Within r2SCAN meta-GGA, Pd₅AgTe [P4/mmm] is found to have an electric field gradient Vzz at Ag of 0.66 ×10²¹ V/m² and an asymmetry parameter η of the Ag EFG tensor of 0.00.
YRhSi₂ [Cmcm] was studied in r2SCAN meta-GGA, where its Im ε_inter at ħω = 0.5 eV equals 42, its Im ε_inter at ħω = 0.75 eV equals 32, its Im ε_inter at ħω = 1 eV equals 24, its Im ε_inter at ħω = 1.25 eV equals 16, its Im ε_inter at ħω = 1.5 eV equals 13 and its Im ε_inter at ħω = 2 eV equals 12.
Within r2SCAN meta-GGA, Pd5Pt2Ga3 [C2/m] is found to have an Im ε_inter at ħω = 3 eV of 12 and an Im ε_inter at ħω = 5 eV of 6.7.
Within r2SCAN+rVV10, TaTeSe [P21/m] is found to have a dip position in the reflection spectrum of 440 nm and a reflectance at the dip of 25 %.
Within r2SCAN+rVV10, Y₅Sb₂Te₂ [Cmce] is found to have a Fermi-level DOS projected onto Y 4d orbitals (per eV per Y atom) of 1.04, a Fermi-level DOS projected onto Sb 5s orbitals (per eV per Sb atom) of 0.011, a Fermi-level DOS projected onto Sb 5p orbitals (per eV per Sb atom) of 0.10, a Fermi-level DOS projected onto Te 5s orbitals (per eV per Te atom) of 0.006 and a Fermi-level DOS projected onto Te 5p orbitals (per eV per Te atom) of 0.060.
Within r2SCAN meta-GGA, Na₂MgCdF₆ [P2₁/c] is found to have a 4d orbital population per Cd atom (occupied states) of 9.9, an occupied Cd 4d band center relative to the valence band maximum of -4.49 eV, a 2p orbital population per F atom (occupied states) of 5.8 and an occupied F 2p band center relative to the valence band maximum of -1.38 eV.
Within r2SCAN meta-GGA, TiMnNi₂Pt₂Al₂ [P-4m2] is found to have a 5d orbital population per Pt atom (occupied states) of 9.0, a centroid of the occupied Pt 5d PDOS (EF = 0) of -4.58 eV, a 3p orbital population per Al atom (occupied states) of 2.6 and a centroid of the occupied Al 3p PDOS (EF = 0) of -4.10 eV.
Within r2SCAN+rVV10, Tl₂AgMgBr₅ [Cmc2₁] is found to have a calculated minimum direct band gap with spin-orbit coupling of 2.84 eV.
BiCrS₂ [R-3m] was studied in r2SCAN meta-GGA, where its average Bi Bader charge equals 0.49 e, its average Cr Bader charge equals 1.42 e and its average S Bader charge equals -0.95 e.
Sn-119 Moessbauer spectrometry of La₂Rh₄CuSn₃ [P-4m2] was studied in r2SCAN meta-GGA, where its mean IS (vs. CaSnO₃ or SnO₂) equals 1.70 mm/s.
Within r2SCAN meta-GGA, La₂Mg₃Ag₂ [C2/m] is found to have a calculated band gap Eg of 0.00 eV.
Sr₄In₂N [I4₁/amd] was studied in r2SCAN meta-GGA, where its 5s orbital population per In atom (occupied states) equals 1.5, its centroid of the occupied In 5s PDOS (EF = 0) equals -4.96 eV, its 5p orbital population per In atom (occupied states) equals 2.9, its centroid of the occupied In 5p PDOS (EF = 0) equals -0.98 eV, its 2p orbital population per N atom (occupied states) equals 4.9 and its centroid of the occupied N 2p PDOS (EF = 0) equals -1.73 eV.
Within r2SCAN meta-GGA, Ni₁₄GaSn [P4/mmm] is found to have a 3d orbital population per Ni atom (occupied states) of 8.8, a centroid of the occupied Ni 3d PDOS (EF = 0) of -2.22 eV, a 4s orbital population per Ga atom (occupied states) of 1.3, a centroid of the occupied Ga 4s PDOS (EF = 0) of -7.56 eV, a 4p orbital population per Ga atom (occupied states) of 2.6 and a centroid of the occupied Ga 4p PDOS (EF = 0) of -4.33 eV.
InNbTeO₅(TeO₃) [Pca2₁] was studied in r2SCAN meta-GGA, where its density-of-states mass of conduction electrons equals 2.0 m_e, its electron effective density of states (Nc) at room temperature equals 7.4e+19 cm^-3, its energy separation to the next conduction band equals 0.04 eV, its mh* equals 2.1 m_e, its valence-band density-of-states effective mass equals 2.8 m_e and its valence band effective density of states Nv at room temperature equals 1.2e+20 cm^-3.
Experiment gives Rb2Te (phase not stated) a band gap of 3.3 eV. cubic rubidium telluride was studied in HSE06 hybrid DFT, where its calculated Eg (direct) equals 2.94 eV, its calculated energy gap including spin-orbit interaction equals 2.51 eV and its calculated minimum direct band gap with spin-orbit coupling equals 2.72 eV.
Fr₂Na₃I₅ [C2/m] was studied in r2SCAN+rVV10, where its mean Bader basin volume V_Bader of Fr equals 45.3 Å3, its mean Bader basin volume V_Bader of Na equals 10.9 Å3 and its mean Bader basin volume V_Bader of I equals 60.0 Å3.
La₂PdPtCu [P2₁/m] was studied in r2SCAN meta-GGA, where its unscreened intraband plasma energy equals 2.89 eV, its smallest principal value of unscreened ħω_p equals 2.69 eV, its lowest plasmon excitation energy equals 11.84 eV, its fraction of incident sunlight absorbed by an opaque specimen equals 46 %, its luminous transmittance of a 10 nm thick film equals 33 % and its width of the photon-energy range with hyperbolic dispersion equals 0.00 eV.
TiIrAuZn [P4mm] was studied in r2SCAN meta-GGA, where its incompressibility equals 172 GPa.
SrMg4Au5 [P4/mmm] was studied in r2SCAN meta-GGA, where its unscreened intraband plasma energy equals 6.94 eV, its smallest principal value of unscreened ħω_p equals 4.76 eV, its quasi-static Q_LSPR (−ε1/ε2) at 633 nm equals 0.71, its fraction of incident sunlight absorbed by an opaque specimen equals 20 %, its luminous transmittance of a 10 nm thick film equals 22 % and its width of the photon-energy range with hyperbolic dispersion equals 0.00 eV.
Cs3Ac(AsO4)2 [P-3m1] was studied in r2SCAN meta-GGA, where its 4s orbital population per As atom (occupied states) equals 0.5, its occupied As 4s band center relative to the valence band maximum equals -7.51 eV, its 4p orbital population per As atom (occupied states) equals 1.2, its occupied As 4p band center relative to the valence band maximum equals -3.90 eV, its 2p orbital population per O atom (occupied states) equals 4.9 and its occupied O 2p band center relative to the valence band maximum equals -1.65 eV.
Within r2SCAN+rVV10, KYZnBr₆ [P-31c] is found to have an energy above hull (E_hull) of 49 meV/atom, an atomisation energy per atom of 3.46 eV/atom and a crystallographic density Dx of 3.80 g/cm^3.
Within r2SCAN meta-GGA, Y₂Ni₂Au [P4/mbm] is found to have a 4d orbital population per Y atom (occupied states) of 2.2, a centroid of the occupied Y 4d PDOS (EF = 0) of -2.48 eV, a 3d orbital population per Ni atom (occupied states) of 8.9, a centroid of the occupied Ni 3d PDOS (EF = 0) of -1.84 eV, a 5d orbital population per Au atom (occupied states) of 9.6 and a centroid of the occupied Au 5d PDOS (EF = 0) of -4.89 eV.
Mn3Cr(PO4)6 [R3] was studied in r2SCAN+U, where its calculated band gap Eg equals 0.41 eV.
Within r2SCAN meta-GGA, Cu2AgAu2 [P4/mbm] is found to have a Fermi-level DOS projected onto Cu 3d orbitals (per eV per Cu atom) of 0.10, a Fermi-level DOS projected onto Ag 4d orbitals (per eV per Ag atom) of 0.038 and a Fermi-level DOS projected onto Au 5d orbitals (per eV per Au atom) of 0.093.
Within r2SCAN meta-GGA, Ce2HfSe5 [Pnma] is found to have a V/N of 24.7 A^3/atom.
Within r2SCAN meta-GGA, Zr₂Mn₃Ir [R-3m] is found to have a modulus of elasticity in shear of 90.0 GPa, a Young modulus of 219 GPa, a transverse contraction ratio of 0.22, a crystallographic density Dx of 9.14 g/cm^3, a bulk modulus of 128 GPa and an elastic anisotropy index Aᵁ of 0.22.
Within r2SCAN+U shifted to the HSE06 gap, MnCr₃O₈ [Cmc2₁] is found to have a na(589 nm) of 3.15, a refractive index nb at 589 nm of 3.94 and a RI at 589 nm (along c) of 2.91.
Within r2SCAN shifted to the HSE06 gap, TiIrBi [F-43m] is found to have a RI (long-wavelength limit) of 4.22, a high-frequency dielectric constant ε∞ of 17.8, a refractive index n (λ = 589 nm) of 5.92, a photon energy at which the direct absorption coefficient reaches 1 μm⁻¹ of 1.35 eV, a calculated absorption threshold measured from the band-gap energy of 0.04 eV and a photon energy at which the direct absorption coefficient reaches 10 μm⁻¹ of 2.14 eV.
Within r2SCAN meta-GGA, Ni₄Rh₅ [I4/mmm] is found to have a magnetic moment on the nickel atom of 0.96 μ_B.
Within r2SCAN meta-GGA, AgBiVO₅ [P-1] is found to have an electric field gradient Vzz at Ag of -6.40 ×10²¹ V/m², an asymmetry parameter η of the Ag EFG tensor of 0.22, an electric field gradient Vzz at Bi of -68.7 ×10²¹ V/m², an asymmetry parameter η of the Bi EFG tensor of 0.34, an absolute value of eQV_zz/h at the bismuth nucleus of 701 MHz and a highest ν_NQR(Bi) of 116 MHz.
Np₂Mo₃Si₄ [P2₁/c] was studied in r2SCAN meta-GGA, where its ρ × λ (worst axis) equals 35.2 ×10⁻¹⁶ Ω m² and its spin polarization of the current equals 3 %.
Sc₃P₂Se [I4/mmm] was studied in r2SCAN meta-GGA, where its 3d orbital population per Sc atom (occupied states) equals 1.8, its centroid of the occupied Sc 3d PDOS (EF = 0) equals -3.35 eV, its 3p orbital population per P atom (occupied states) equals 4.1, its centroid of the occupied P 3p PDOS (EF = 0) equals -3.22 eV, its 4p orbital population per Se atom (occupied states) equals 4.7 and its centroid of the occupied Se 4p PDOS (EF = 0) equals -5.03 eV.